Within DD-PBE0 on r²SCAN geometries, an added silver atom in amorphous silicon oxycarbide with 9% C and no H (average of the lowest-energy sites of the cells) (remark: not checked against measurements; the glass is a bond-switching model) is found to have a charge-state transition level (+/-) referenced to the VBM of 4.93 eV.
Within PBEsol, La_C in cubic diamond (carbon) (charge state q = 0, spin S = 1/2) (remark: rough, as its electronic state depends on the k-points; the force constants are rough; sensitive to a small gap between the defect's levels) is found to have an on-site force constant of La along the softest direction of 29.8 eV/Å², a La self-force constant in the principal direction of intermediate stiffness of 29.8 eV/Å² and a largest eigenvalue of the on-site force-constant matrix of La of 52.1 eV/Å².
An O atom (of a hydroxyl; neighbours Ga at 1.89 Å (which has 4 O), Ga at 2.11 Å (5 O); H at 0.971 Å; 0.97 Å from the defect) at interstitial H (charge +1; as a hydroxyl; nearest metals Ga at 2.4 Å, Ga at 2.5 Å, Ga at 3.2 Å, Ga at 3.2 Å and In at 3.5 Å) in amorphous In-Ga-Zn oxide (In:Ga:Zn = 2:3:1) was studied in r²SCAN with half a core hole (remark: such values missed their lab check; a learned potential made the glass; includes a lasting rearrangement of the glass), where its oxygen K-edge absorption threshold shift ΔE relative to the same atom in the absence of the defect equals 1.74 eV and its O K-edge XANES centroid shift (same atom, with defect minus without) equals 0.94 eV.
Within r²SCAN ΔSCF, a metal with a share of the trapped electrons at an O vacancy (charge 0) in amorphous In-Ga-Zn-O (In:Ga:Zn = 5:1:3) (remark: not checked against measurements; a learned potential made the glass; some sites may ionize in a larger cell; some sites aren't minima in HSE06) is found to have an avg. ΔBE(In 3d) (9 sites bonded to 5 O, vs. mean In BE of the defect-free film) of -0.35 eV, a mean Zn 2p core-level binding-energy shift over 8 Zn sites (relative to the Zn mean in the defect-free film) of 0.09 eV, a lower end of the range of Zn 2p binding-energy shifts ΔE_b at 8 Zn sites (zero at the Zn mean of the film without defects) of -0.15 eV, a Zn 2p BE shift vs. the defect-free film's Zn mean (highest of 8 sites occupied by Zn) of 0.48 eV and a 1σ width of the Zn 2p core-level shift (CLS) distribution for the 8 sites where that species is Zn of 0.20 eV.
A nearest-neighbor Re_Mo–N_S pair in 2H-molybdenum disulfide (2H polytype, at the measured lattice, charge 0, Cs symmetry, atom: the defect's N, with 1 Re and 2 Mo as neighbours) was studied in r2SCAN, where its on-site force constant along the stiffest axis (all other atoms fixed) equals 16.4 eV/Å², its middle eigenvalue of the on-site force-constant matrix with all other atoms held fixed equals 15.2 eV/Å² and its on-site IFC (softest axis, other atoms fixed) equals 14.5 eV/Å².
gaseous MoCl2F3 was studied in ωB97M-V//ωB97X-D3(BJ), where its spin multiplicity M of the ground electronic state equals 2.
α-quartz SiO2(0001), F coverage 9.7 nm⁻², following replacement of 0.7 O nm⁻² with 2 F per replaced O (A = 1.44 nm² per surface cell) was studied in r²SCAN+rVV10, where its broken back-bond count per simulation cell equals 0.
Within BEEF-vdW on rev-vdW-DF2 geometries, an ordered monolayer of the phosphonic acid C11H23O3P (R-PO(OH)2 → RPO3H* + ½ H2, R = undec-10-enyl) on Pt(111) (clean surface) (packing density 5 molecules/nm², 1 per supercell) (remark: not checked against measurements; includes a rearrangement of the surface) is found to have a SAM formation energy per molecule vs the unfunctionalized surface and gas-phase precursor (negative if exothermic) of -0.80 eV.
barium titanate [P4mm] (tetragonal perovskite, (010)[101] shear, other stresses relaxed) was studied in r2SCAN (remark: in r2SCAN the structure is unstable, or nearly so, even before it's strained; the structure may change to another form before the highest stress), where its relative change in shear-plane spacing at 15.8% shear strain equals 13.2 %, its relative change in shear-plane spacing at 17.5% shear strain equals 16.0 %, its relative change in shear-plane spacing at 19.2% shear strain equals 19.4 %, its relative change in shear-plane spacing at 21% shear strain equals 22.5 %, its relative change in shear-plane spacing at 24.5% shear strain equals 27.2 % and its relative change in shear-plane spacing at 28% shear strain equals 30.4 %.
A Ga atom (bonded to 4 O; 3.10 Å from the defect) at an O vacancy (charge +2; the missing O was bonded to 3 Ga; nearest metals Ga at 1.9 Å, Ga at 2.8 Å, Ga at 2.9 Å, Ga at 3.1 Å and Ga at 3.6 Å) in amorphous Ga-Zn oxide (Ga:Zn = 5:1) was studied in HSE06 on r²SCAN geometries (remark: such values missed their lab check; a learned potential made the glass; includes a lasting rearrangement of the glass; the sign means little, as η is near 1), where its ⁷¹Ga quadrupolar coupling constant C_Q equals -28.1 MHz.
Within r²SCAN with HSE06 band edges, Al_i in ordered Mg0.125Zn0.875Se [F-43m] (ordered alloy) (remark: a lower state may be missing; the guest may have taken a host atom's site; a further charge may be stable) is found to have a most positive thermodynamically stable charge state of 3 e and a lowest stable net charge of 1 e.
Within r²SCAN+rVV10, an unsupported 6-cation-layer (111) slab cleaved from ferroelectric o-HfO2 (Pca21) (polar axis c, with 1 × (OH⁻ added on the positive face and H⁺ added on the negative face), doped with 1 Si for Hf per 45 Å² cell, dopants in the outermost cation layer at the polarization's negative face) (remark: not checked against measurements; includes a lasting rearrangement of the host; sensitive to the arrangement of H; the k-mesh can miss a band edge) is found to have an IE (positive polar face) of 6.51 eV, a VBM depth below the vacuum level of the negative polar face of 6.85 eV, an E_vac − E_CBM at the positive polar face of 2.39 eV, an EA of the negatively polarized surface of 2.73 eV and a computed electronic band gap (counting any surface states) of 4.12 eV.
Within HSE06 on r²SCAN geometries, a Ga atom (bonded to 4 O at 1.81 to 1.94 Å) in amorphous In-Ga-Zn-O (In:Ga:Zn = 1:2:1) (defect-free, melt-quenched sample 5) (remark: such values missed their lab check; a learned potential made the glass) is found to have a ⁷¹Ga quadrupolar coupling constant C_Q of 25.5 MHz.
Within r²SCAN on HSE06 geometries, a nearest-neighbor Ga_Al–Ca_Al pair in alpha-alumina (charge 0, spin 1/2, about C1 symmetry, nucleus: Ca with 6 O at 2.08 to 2.32 Å, part of the defect, 4.13 Å from the atom with the most spin) (remark: the isotropic part lacks core polarization) is found to have an a_iso for calcium-43 of -7.05 MHz and an anisotropic ⁴³Ca hyperfine constant b (A∥ = a + 2b) of -3.39 MHz.
Within RPBE on rescaled rev-vdW-DF2 geometries, Pd_Si in CsCl-type RuSi(110) (Ru/Si termination, site depth 4.2 Å) (remark: the same calculation in rev-vdW-DF2 missed its lab check on pure metals) is found to have a reaction energy ΔE for host + Pd(s) → Pd-substituted host + Si(s) of 2.28 eV.
the gas-phase dissociative electron attachment e⁻ + Mg(NHMe)(NEtMe) → Mg(NEtMe) + NHMe⁻ was studied in CCSD(T)//ωB97X-D3(BJ) (remark: not checked against measurements), where its thermodynamic energy threshold E_thr at 0 K equals 2.83 eV.